| compound | symmetry | system | theory | remark | result |
|---|---|---|---|---|---|
| Cu2WS2Se2 | - | 2D form, biaxial in-plane strain ε = -1.6% | LDA | - | hole mass (harmonic mean over directions) 0.487 m_e |
| YLuO3 | R32 | - | r²SCAN | doubtful | hole mass (harmonic mean over directions) 1.562 m_e |
| GaAlPSb | Pmm2 | - | TPSS | - | hole mass (harmonic mean over directions) 0.181 m_e |
| Rb4GaVF12 | P-3m1 | under uniaxial strain of +3% in the [0001] direction | r2SCAN+D3(BJ) | doubtful | hole mass (harmonic mean over directions) 6.434 m_e |
| bridgmanite (MgSiO3) | - | +1.5% axial strain along [100] at fixed cross-section | GGA-PBEsol | - | hole mass (harmonic mean over directions) 1.404 m_e; energy relative to the unstrained cell 2.628 meV/atom; uniaxial stress, positive in tension 7.382 GPa |
| Sn3S4Se2 | - | sheet, +0.75% uniaxial strain in its plane, at right angles to a shortest lattice vector | GGA-PBEsol | - | hole mass (harmonic mean over directions) 0.392 m_e; energy relative to the unstrained cell 0.367 meV/atom; uniaxial stress, positive in tension 0.498 N/m |
| La2MnSnO6 | C2/m | - | GGA-PBEsol | doubtful | hole mass (harmonic mean over directions) 1.172 m_e |
| ordered Cd0.25Zn0.75Te | P3m1 | - | GGA-PBEsol | - | hole mass (harmonic mean over directions) 0.200 m_e |
| Mg2SiO4 | Fd-3m | +5.4% shear strain between [001] and [110] | PBE+D3(BJ) | - | hole mass (harmonic mean over directions) 2.078 m_e; energy relative to the unstrained cell 10.82 meV/atom; shear stress 6.759 GPa |
| Al2B3N5 | R3m | - | GGA-PBEsol | - | hole mass (harmonic mean over directions) 1.013 m_e |
| Si3Ge3N8 | Pm | - | mBJ | doubtful | hole mass (harmonic mean over directions) 1.769 m_e |
| LiInPI | R3m | at 0.5 GPa | GLLB-SC | doubtful | hole mass (harmonic mean over directions) 0.414 m_e |
| ordered Sn1.5Ge1.5N4 | R-3m | biaxial ε∥ = +2.25%, (0001) plane | GGA-PBEsol | doubtful | hole mass (harmonic mean over directions) 1.112 m_e |
| NaLiGa2Se4 | C222_1 | - | r2SCAN+D3(BJ)-ATM | - | hole mass (harmonic mean over directions) 0.647 m_e |
| W2Mo2S7Se | Cm | +2.4% biaxial strain in the (100) plane, other dimensions held | PBE+D3(BJ) | - | hole mass (harmonic mean over directions) 0.637 m_e; energy relative to the unstrained cell 17.34 meV/atom; mean in-plane stress, positive in tension 6.244 GPa |
| Ba2BiSbO6 | Fm-3m | biaxial ε∥ = +1.2%, (001) plane | r²SCAN | - | hole mass (harmonic mean over directions) 0.627 m_e; energy relative to the unstrained cell 3.705 meV/atom; mean in-plane stress, positive in tension 3.340 GPa |
| HfZrS2Se2 | P3m1 | +2.4% biaxial strain in the (0001) plane | LDA+SOC | - | hole mass (harmonic mean over directions) 0.436 m_e; energy relative to the unstrained cell 12.08 meV/atom; mean in-plane stress, positive in tension 3.479 GPa |
| WO2Br2 | Pmma | -0.5% uniaxial strain along [100] | rev-vdW-DF2 | - | hole mass (harmonic mean over directions) 1.153 m_e; energy relative to the unstrained cell 0.428 meV/atom; uniaxial stress, positive in tension -0.999 GPa |
| Mg3Cd2O5 | I4/mmm | +2.4% biaxial strain in the (100) plane, other dimensions held | GGA-PBEsol | doubtful | hole mass (harmonic mean over directions) 0.685 m_e |
| Sn3Se4S2 | - | sheet, -2% uniaxial strain in its plane, at right angles to a shortest lattice vector | r²SCAN | - | hole mass (harmonic mean over directions) 0.398 m_e; energy relative to the unstrained cell 3.721 meV/atom; uniaxial stress, positive in tension -1.457 N/m |
| RbKCuBr4 | I-4m2 | - | r²SCAN | doubtful | hole mass (harmonic mean over directions) 1.568 m_e |
| Ga4SeS3 | P3m1 | -0.75% biaxial strain in the (0001) plane | GGA-PBE | - | hole mass (harmonic mean over directions) 0.368 m_e |
| WSe3 | P4/ncc | -1.5% biaxial strain in (001), no Poisson relaxation | PBE+D3(BJ) | doubtful: the gap is so narrow that the bands may be inverted | hole mass (harmonic mean over directions) 0.538 m_e |
| M'-LuTaO4 | P2/c | +1.5% axial strain along [010] at fixed cross-section | r²SCAN | - | hole mass (harmonic mean over directions) 1.855 m_e; energy relative to the unstrained cell 0.838 meV/atom; uniaxial stress, positive in tension 1.853 GPa |
| Cs2PtC2 | P-3m1 | under uniaxial strain of +3% in the [0001] direction | GGA-PBE | doubtful | hole mass (harmonic mean over directions) 0.505 m_e |
| ZnSnO2 | P4mm | at 1 GPa | r2SCAN+rVV10 | - | hole mass (harmonic mean over directions) 0.729 m_e |
| Li4AgCl5 | R-3m | - | r²SCAN | - | hole mass (harmonic mean over directions) 3.045 m_e |
| Ba2ZrPbO6 | P4/mmm | +1% biaxial strain in (110), no Poisson relaxation | GGA-PBEsol | doubtful | hole mass (harmonic mean over directions) 1.213 m_e |
| SnPb4STe4 | R3m | - | revTPSS | doubtful | hole mass (harmonic mean over directions) 0.110 m_e |
| B6N5P | Cm | +2.4% biaxial strain in the (001) plane, other dimensions held | GGA-PBE | - | hole mass (harmonic mean over directions) 0.372 m_e; energy relative to the unstrained cell 18.09 meV/atom; mean in-plane stress, positive in tension 17.02 GPa |
| Ga2Al3NP4 | Cm | -1.5% biaxial strain in (100), no Poisson relaxation | GGA-PBEsol | doubtful | hole mass (harmonic mean over directions) 0.324 m_e |
| CdMnSe2 | Pm | - | PBE+U | - | hole mass (harmonic mean over directions) 0.327 m_e; largest spin moment on one atom 4.565 μB |